Computed values

According to rev-vdW-DF2, one Hf-for-Si substitution 0.5 Å deep in tetragonal WSi₂(112) with Si termination (remark: this method missed its lab check on pure metals) has a substitution energy E_sub (Hf on the Si site, elemental solid reference states) of 0.09 eV and a segregation energy relative to the equivalent site 4.4 Å below the surface (negative if this site is favored) of -1.08 eV. At the BEEF-vdW on rescaled rev-vdW-DF2 geometries level, B_Rh in Rh(100) (site depth 1.8 Å) (boron relaxes away from the ideal site) (remark: the same calculation in rev-vdW-DF2 missed its lab check on pure metals) shows a substitution energy E_sub with BH₃ gas minus 3/2 H₂ as the B reservoir and solid Rh as the Rh reservoir of -0.56 eV and a segregation energy relative to the equivalent site 3.7 Å below the surface (negative if this site is favored) of -0.88 eV. According to rev-vdW-DF2, Br in place of one Si atom 0.4 Å below the Si-terminated ZrSi2(021) surface (axes c < a < b) (remark: this method missed its lab check on pure metals) has a substitution energy of Br for Si (Br referenced to gas-phase HBr minus ½ H₂, Si to solid Si) of -1.42 eV and a segregation energy relative to the equivalent site 5.3 Å below the surface (negative if this site is favored) of -3.03 eV. According to r²SCAN+rVV10 on rescaled rev-vdW-DF2 geometries, one indium atom incorporated on the molybdenum sublattice of Mo₃Si at 0.6 Å below the silicon-terminated (110) face (remark: the same calculation in rev-vdW-DF2 missed its lab check on pure metals) has a substitution energy E_sub with InH₃ gas minus 3/2 H₂ as the In reservoir and solid Mo as the Mo reservoir of -1.28 eV and a segregation energy relative to the equivalent site 4.1 Å below the surface (negative if this site is favored) of -2.11 eV. At the rev-vdW-DF2 level, one titanium atom incorporated on the tantalum sublattice of TaSi₂ at 4.2 Å below the silicon-terminated (10-12) face (remark: this method missed its lab check on pure metals) shows a substitution energy E_sub (Ti on the Ta site, elemental solid reference states) of -0.24 eV. At the RPBE on rescaled rev-vdW-DF2 geometries level, Sb in place of one Ni atom 1.7 Å below the Ni/Si-terminated NiSi(111) surface (axes b < a < c, Sb relaxes off the site) (remark: the same calculation in rev-vdW-DF2 missed its lab check on pure metals; a host atom moved far off its site; metastable, as the impurity lies over 1 eV lower away from the site) shows a formation energy of substitutional Sb on the Ni site relative to SbH₃(g) − 3/2 H₂(g) and ferromagnetic Ni(s) of 1.82 eV. According to PBEsol on r²SCAN geometries, substitutional Ru on the W site in amorphous Ru₄₆W₂₈N₂₆ (averaged over the different sites) (remark: not checked against measurements; a learned potential made the glass; only 2 sites gave a value) has an E_sub (vs. bulk Ru and bulk W) of 0.99 eV. At the BEEF-vdW on rescaled rev-vdW-DF2 geometries level, I in place of one Ir atom 4.4 Å below the Al/Ir-terminated IrAl(110) surface (remark: the same calculation in rev-vdW-DF2 missed its lab check on pure metals) shows a substitution energy of I for Ir (I referenced to gas-phase HI minus ½ H₂, Ir to solid Ir) of 7.08 eV. According to r²SCAN+rVV10 on rescaled rev-vdW-DF2 geometries, one C atom filling a single Ti vacancy 1.0 Å beneath the Si-terminated (111) facet of TiSi₂ (C54) (shortest axis a, longest axis c, carbon relaxes out of the lattice site) (remark: the same calculation in rev-vdW-DF2 missed its lab check on pure metals; the clean surface is partly reconstructed) has a substitution energy of C for Ti (C referenced to gas-phase CH₄ minus 2 H₂, Ti to solid Ti) of 4.58 eV. At the BEEF-vdW on rescaled rev-vdW-DF2 geometries level, the (0001) face of ruthenium with one carbon atom incorporated substitutionally in its first atomic layer (carbon relaxes away from the ideal site) (remark: the same calculation in rev-vdW-DF2 missed its lab check on pure metals; metastable, as the impurity lies lower away from the site) shows a substitution energy of C for Ru (C referenced to gas-phase CH₄ minus 2 H₂, Ru to solid Ru) of 3.09 eV and a segregation energy relative to the equivalent site 4.2 Å below the surface (negative if this site is favored) of -1.43 eV. At the RPBE on rescaled rev-vdW-DF2 geometries level, Mg substituting for one Ir atom 0.7 Å beneath the stepped Ir(211) surface (remark: the same calculation in rev-vdW-DF2 missed its lab check on pure metals) shows a substitution energy E_sub (Mg on the Ir site, elemental solid reference states) of -1.44 eV and a segregation energy relative to the equivalent site 4.6 Å below the surface (negative if this site is favored) of -0.95 eV. At the BEEF-vdW on rescaled rev-vdW-DF2 geometries level, W substituting for one Mo atom 2.3 Å beneath the stepped Mo(321) surface (remark: the same calculation in rev-vdW-DF2 missed its lab check on pure metals) shows a substitution energy E_sub (W on the Mo site, elemental solid reference states) of 0.00 eV and a segregation energy relative to the equivalent site 4.0 Å below the surface (negative if this site is favored) of -0.01 eV. According to BEEF-vdW on rescaled rev-vdW-DF2 geometries, Mo substituting for one Al atom at a depth of 4.1 Å in Al/Co-terminated CoAl(110) (remark: the same calculation in rev-vdW-DF2 missed its lab check on pure metals) has a substitution energy E_sub (Mo on the Al site, elemental solid reference states) of 1.79 eV. According to RPBE on rescaled rev-vdW-DF2 geometries, C in place of one Si atom in the top plane of the Ru/Si-terminated CsCl-type RuSi(110) surface (carbon relaxes away from the ideal site) (remark: the same calculation in rev-vdW-DF2 missed its lab check on pure metals) has a substitution energy of C for Si (C referenced to gas-phase CH₄ minus 2 H₂, Si to solid Si) of 4.37 eV and a segregation energy relative to the equivalent site 4.2 Å below the surface (negative if this site is favored) of 0.06 eV. At the BEEF-vdW on rescaled rev-vdW-DF2 geometries level, W in place of one Si atom in the top plane of the Mo/Si-terminated tetragonal MoSi2(110) surface (remark: the same calculation in rev-vdW-DF2 missed its lab check on pure metals) shows a substitution energy E_sub (W on the Si site, elemental solid reference states) of 1.08 eV and a segregation energy relative to the equivalent site 4.5 Å below the surface (negative if this site is favored) of -2.19 eV. According to rev-vdW-DF2, Sn in place of one Pd atom 3.9 Å below the Pd(100) surface (remark: this method missed its lab check on pure metals) has a substitution energy referenced to solid α-Sn and solid Pd of -2.24 eV.